Calculated properties

According to DFT-HSE06, Ti3MoCN in Imm2, no. 44 has a theoretical energy gap of 0.00 eV. According to DFT-r2SCAN, YLuV2Se8 in I-4, no. 82 (remark: doubtful: the cell and its end members may not have kept one structure) has a ΔH_mix relative to YVSe4 (I41/a) and LuVSe4 (I41/a) of 0.515 meV/atom. According to r2SCAN+D4, ThOHBr in R-3m, no. 166 has an average electron effective mass of 2.89 m₀. According to PET-MAD-S 1.6 (machine-learned potential), La2PtAu in Amm2, no. 38 has a shear modulus (VRH average) of 19.28 GPa, a VRH Young's modulus of 52.98 GPa, a νH of 0.374, a longitudinal wave speed cL in a polycrystal of 3.009 km s⁻¹, a transverse sound velocity vt of the polycrystalline aggregate of 1.350 km s⁻¹ and a θD^el of 152.5 K. At the PBEsol+SOC level, CaAlNi4 in F-43m (on the lattice of CaMgNi4) shows a density of states N(E) averaged over approximately EF ± 0.2 eV of 0.820 states/eV per atom. According to DFT-r2SCAN, NbAl in P2_1/m, no. 11 (using the VAl cell parameters) has a density of states N(E) averaged over approximately EF ± 0.2 eV of 0.549 states/eV per atom, a ⟨vF⟩ of 4.293 10⁵ m/s, a direction-averaged Drude plasma frequency of 5.245 eV and an orientationally averaged ρλ figure of merit of 9.910 10⁻¹⁶ Ω m². At the DFT-PBEsol level, Ra2AuInO4 in P4/mmm, no. 123 (remark: without LO-TO splitting) shows a highest optical phonon frequency at Γ of 639 cm^-1. At the r2SCAN+rVV10 level, SnPtS3Se in Cm, no. 8 shows a volume of 22.3 Å³/atom. At the PET-OMat-S+D3(BJ) (machine-learned potential) level, Sr2H4SeS3 in Cm, no. 8 (-2% uniaxial strain parallel to [001]) shows a volume of 21.7 Å³/atom. At the DFT-PBEsol level, Au3Ag in Pmm2 (at 3 GPa) shows a volume of 16.6 Å³/atom. At the DFT-PBEsol level, Ti3Co6Ni2Pt in C2/m, no. 12 shows a net magnetic moment μ of 0.40 μB/atom. At the DFT-HSE06 level, YN2 in C2/c, no. 15 shows a volume of 12.4 Å³/atom.